Calculated properties

4H-zinc(II) sulfide (space group P63mc)
functional: HSE06 hybrid DFT
calculated Eg^dir: 3.41 eV
experiment: band gap = 3.85 eV (4H)

CdCu2GeTe2S2 (space group Fmm2), (113) surface plane
functional: r2SCAN+rVV10
surface energy γ: 0.51 J/m²